When thermal ALD of PtSi on Si-terminated PtSi(011) (b < a < c setting) using sequential Pt(PF$_{3}$)$_{4}$, Si$_{2}$Cl$_{6}$ and H$_{2}$ pulses (doses: 10 Pa for 2 s then 100 Pa for 10 s then 100 Pa for 10 s, with 5 s purges) is calculated with a mean-field microkinetic model on optB88-vdW//rev-vdW-DF2 (worse than guessing on published processes) (remark: this model missed its lab check; growth from the precursor alone may be false; saturation is unsure, as dense layers rebuild the surface; no growth of PtSi; that may be false, as this functional puts deposition too far uphill), the net Pt growth per cycle (100 °C) is 0.00 atoms/nm² and the net Si growth per cycle (100 °C) is 0.00 atoms/nm².